Computed values

Q: What does r²SCAN on HSE06 geometries give for Mo_Ga in beta-Ga2O3 (charge 0, spin 3/2, on the Ga site with 6 O at a mean 2.00 Å, about Cs symmetry, nucleus: Ga with 6 O at 1.93 to 2.08 Å, 3.09 Å from the atom with the most spin, mean of 2 alike) (remark: the isotropic part lacks core polarization; in a test radical the isotropic part was over 25% off the all-electron value)?
A: The Fermi contact term for ⁶⁹Ga is 60.4 MHz and the dipolar hyperfine coupling T(⁶⁹Ga) (A∥ = A_iso + 2T) is 0.81 MHz.

Q: What does PBEsol give for perovskite-type SrTiO3 in which barium replaces 4 of the strontium atoms in 8 formula units (one quasi-random cell, (110) film clamped to the lattice of SrRuO3, space group Cc, pseudocubic axes a ≤ b) (remark: not checked against measurements; functionals give different space groups; for one orientation of the dopants)?
A: The lattice parameter a is 3.936 Å, the cell length b is 3.936 Å, the c is 3.900 Å, the volume per f.u. is 60.41 Å^3, the mean angle subtended at a shared anion by adjacent octahedral cations is 174.4 ° and the maximum lattice angle deviation from 90° is 1.0 °.

Q: What does HSE06 give for Bi_Hf in zircon-type HfSiO4 (N↑ − N↓ equivalent to 0 μB at q = +1 and 1 μB at q = 0) (remark: such values missed their lab check)?
A: The reorganization energy in charge state +1, from the optimized geometry of charge state 0 is 1.00 eV, the SHR in charge state +1, from the geometry of charge state 0 is 16, the effective harmonic phonon energy of the q = +1 potential energy curve in the +1/0 configuration coordinate diagram is 53 meV, the reorganization energy in charge state 0, from the optimized geometry of charge state +1 is 1.11 eV, the SHR in charge state 0, from the geometry of charge state +1 is 18 and the effective harmonic phonon energy of the q = 0 potential energy curve in the +1/0 configuration coordinate diagram is 53 meV.

Q: What does RPBE//rev-vdW-DF2 give for H adatom on Al/Ru-terminated RuAl(110) (remark: the same calculation in rev-vdW-DF2 missed its lab check)?
A: The E_f [reference species: H2(g)] is -0.53 eV.